Computed values

zinc blende boron phosphide (space group #216), tungsten-for-boron substitution, electrically neutral, paramagnetic with 1 unpaired e⁻ by DFT-r2SCAN (remark: rough, as its electronic state depends on the k-points; the force constants are rough; sensitive to a small gap between the defect's levels) -> smallest eigenvalue of the on-site force-constant matrix of W 29.8 eV/Å², on-site IFC of W (intermediate axis) 30.4 eV/Å², on-site IFC of W (stiffest axis) 30.4 eV/Å²
3C-silicon carbide, tungsten-for-silicon substitution, charge q = 0, 2S = 2 by DFT-PBEsol (remark: from a small supercell, whose images affect the defect strongly; the force constants are rough; sensitive to a small gap between the defect's levels) -> W self-force constant (same in all directions) 22.0 eV/Å²